[r2SCAN] NdTa7O19 (P-6c2, No. 188): electron band mass = 2.50 m₀
[r²SCAN+rVV10] Cs2LiCdBr5 (Cmc21, No. 36): avg. Bader charge (Cs) = 0.84 e, avg. Bader charge (Li) = 0.90 e, avg. Bader charge (Cd) = 1.09 e, avg. Bader charge (Br) = -0.73 e
[r2SCAN] Tm2Al3Si2 (C2/m, No. 12): unscreened plasma energy of the conduction electrons = 4.48 eV, smallest principal Drude plasma energy ħω_p = 4.03 eV, lowest plasmon energy ħω_pl = 15.99 eV, solar energy absorption of an opaque layer = 41 %, daylight transmittance of a 10 nm film = 15 %, energy width ΔE of the hyperbolic window = 0.00 eV
[r2SCAN] MgFePd6 (P4/mmm, No. 123): formation energy from the elements = -0.31 eV atom⁻¹